LiGe2N3 (Cmc21) by r2SCAN → quadrupole coupling size (Ge) 39.0 MHz, highest NQR line (Ge) 6.50 MHz
Na2CaMnAl2(PO4)2(OH)2F4 (P-1, no. 2) by r²SCAN+U → quadrupole coupling size (Ca) 2.08 MHz, highest NQR line (Ca) 0.409 MHz, field gradient Vzz (Mn) -3.29 ×10²¹ V/m², field gradient's asymmetry (Mn) 0.38, quadrupole coupling size (Mn) 26.2 MHz, highest NQR line (Mn) 7.66 MHz
C26H26Br2CuN6O2S2 (P-1, no. 2) by r²SCAN+rVV10 → quadrupole coupling size (O) 7.02 MHz, highest NQR line (O) 1.91 MHz, field gradient Vzz (S) -23.1 ×10²¹ V/m², field gradient's asymmetry (S) 0.78, quadrupole coupling size (S) 38.8 MHz, highest NQR line (S) 21.3 MHz
CoPt9Ga2 (P4/mmm) by r2SCAN → quadrupole coupling size (Ga) 0.503 MHz, highest NQR line (Ga) 0.251 MHz
HfTiRu (Imma, no. 74) by r2SCAN → quadrupole coupling size (Ti) 17.2 MHz, highest NQR line (Ti) 3.69 MHz, field gradient Vzz (Ru) -11.0 ×10²¹ V/m², field gradient's asymmetry (Ru) 0.05, quadrupole coupling size (Ru) 122 MHz, highest NQR line (Ru) 36.6 MHz
La7Pd2Zn (P4/mbm) by r2SCAN → quadrupole coupling size (Zn) 0.750 MHz, highest NQR line (Zn) 0.225 MHz
C12H12N10NiO4S2 (P-1) by r²SCAN+rVV10 → quadrupole coupling size (S) 35.9 MHz, highest NQR line (S) 18.0 MHz
BiGaV2O8 (P-3m1) by r2SCAN → quadrupole coupling size (Ga) 8.94 MHz, highest NQR line (Ga) 4.47 MHz, field gradient Vzz (V) 1.70 ×10²¹ V/m², field gradient's asymmetry (V) 0.00, quadrupole coupling size (V) 2.14 MHz, highest NQR line (V) 0.458 MHz
Li3NiCo2O6 (C2/m) by r²SCAN+U → quadrupole coupling size (Co) 19.9 MHz, highest NQR line (Co) 4.24 MHz
LaRu2Ge2B (P4/mmm, no. 123) by r2SCAN → quadrupole coupling size (Ru) 52.3 MHz, highest NQR line (Ru) 15.6 MHz, field gradient Vzz (Ge) 6.69 ×10²¹ V/m², field gradient's asymmetry (Ge) 0.00, quadrupole coupling size (Ge) 31.7 MHz, highest NQR line (Ge) 5.28 MHz
TiMoN2 (P4/mmm, no. 123) by r2SCAN → quadrupole coupling size (Mo) 1.29 MHz, highest NQR line (Mo) 0.388 MHz
AgCSO3F3 (R-3, no. 148) by r²SCAN+rVV10 → quadrupole coupling size (S) 0.975 MHz, highest NQR line (S) 0.487 MHz, field gradient Vzz (O) 12.6 ×10²¹ V/m², field gradient's asymmetry (O) 0.23, quadrupole coupling size (O) 7.77 MHz, highest NQR line (O) 2.31 MHz
MnPd4Pt4 (I4/mmm, no. 139) by r2SCAN → quadrupole coupling size (Pd) 25.3 MHz, highest NQR line (Pd) 7.07 MHz
Mg6MnSe8 (Fm-3m, no. 225) by r2SCAN → quadrupole coupling size (Mn) 0.124 MHz, highest NQR line (Mn) 0.037 MHz
C12H16N2NiO8 (P-1) by r²SCAN+rVV10 → quadrupole coupling size (Ni) 18.8 MHz, highest NQR line (Ni) 9.56 MHz
InOF (Fddd, no. 70) by r2SCAN → quadrupole coupling size (O) 0.778 MHz, highest NQR line (O) 0.228 MHz, field gradient Vzz (F) 11.2 ×10²¹ V/m², field gradient's asymmetry (F) 0.16
SrPd2Ga5 (Immm, no. 71) by r2SCAN → quadrupole coupling size (Pd) 22.1 MHz, highest NQR line (Pd) 5.88 MHz
LaCo2Ru (R-3m, no. 166) by r2SCAN → quadrupole coupling size (Co) 74.4 MHz, highest NQR line (Co) 15.9 MHz, field gradient Vzz (Ru) 6.58 ×10²¹ V/m², field gradient's asymmetry (Ru) 0.00, quadrupole coupling size (Ru) 73.2 MHz, highest NQR line (Ru) 22.0 MHz
Mg(IO3)Cl (Cmce, no. 64) by r²SCAN+rVV10 → quadrupole coupling size (I) 972 MHz, highest NQR line (I) 290 MHz, field gradient Vzz (Cl) -6.24 ×10²¹ V/m², field gradient's asymmetry (Cl) 0.85, quadrupole coupling size (Cl) 12.3 MHz, highest NQR line (Cl) 6.86 MHz
TaNb2W (P4/mmm, no. 123) by r2SCAN → quadrupole coupling size (Nb) 3.23 MHz, highest NQR line (Nb) 0.539 MHz, field gradient Vzz (W) -3.06 ×10²¹ V/m², field gradient's asymmetry (W) 0.00
SrZrF6 (Cmme, no. 67) by r2SCAN → quadrupole coupling size (Zr) 36.9 MHz, highest NQR line (Zr) 11.1 MHz
SmAlGe (I41md, no. 109) by r2SCAN → quadrupole coupling size (Ge) 8.80 MHz, highest NQR line (Ge) 1.45 MHz
BaCaTe2 (C2/m, no. 12) by r²SCAN+rVV10 → quadrupole coupling size (Ca) 0.349 MHz, highest NQR line (Ca) 0.070 MHz
La2MnPt7P3 (I-4m2, no. 119) by r2SCAN → quadrupole coupling size (Mn) 1.53 MHz, highest NQR line (Mn) 0.431 MHz
Zr2TaB6 (P6/mmm, no. 191) by r2SCAN → quadrupole coupling size (Ta) 1043 MHz, highest NQR line (Ta) 224 MHz, field gradient Vzz (B) -0.23 ×10²¹ V/m², field gradient's asymmetry (B) 0.35, quadrupole coupling size (B) 0.222 MHz, highest NQR line (B) 0.113 MHz
RbBa2BiO5 (Immm) by r2SCAN → quadrupole coupling size (Ba) 49.3 MHz, highest NQR line (Ba) 28.2 MHz, field gradient Vzz (Bi) 31.0 ×10²¹ V/m², field gradient's asymmetry (Bi) 0.51, quadrupole coupling size (Bi) 316 MHz, highest NQR line (Bi) 51.6 MHz
Hf2Co2Zn3 (C2/m) by r2SCAN → quadrupole coupling size (Co) 28.8 MHz, highest NQR line (Co) 6.16 MHz
Sc2Mg6Zr (P6/mmm) by r2SCAN → quadrupole coupling size (Mg) 5.38 MHz, highest NQR line (Mg) 1.58 MHz, field gradient Vzz (Zr) -4.41 ×10²¹ V/m², field gradient's asymmetry (Zr) 0.00, quadrupole coupling size (Zr) 18.7 MHz, highest NQR line (Zr) 5.62 MHz
Sr2CaAg9 (R-3m) by r2SCAN → quadrupole coupling size (Ca) 2.22 MHz, highest NQR line (Ca) 0.476 MHz
HfMo2Al2 (P4/mbm) by r2SCAN → quadrupole coupling size (Mo) 5.11 MHz, highest NQR line (Mo) 1.53 MHz, field gradient Vzz (Al) 0.54 ×10²¹ V/m², field gradient's asymmetry (Al) 0.23, quadrupole coupling size (Al) 1.93 MHz, highest NQR line (Al) 0.572 MHz
HfZrTiNiPd3As4 (Pm, no. 6) by r2SCAN → quadrupole coupling size (Zr) 19.9 MHz, highest NQR line (Zr) 5.27 MHz, field gradient Vzz (Ti) -1.25 ×10²¹ V/m², field gradient's asymmetry (Ti) 0.52, quadrupole coupling size (Ti) 7.45 MHz, highest NQR line (Ti) 1.55 MHz
Ti6VGa (Amm2, no. 38) by r2SCAN → quadrupole coupling size (Ga) 4.25 MHz, highest NQR line (Ga) 2.30 MHz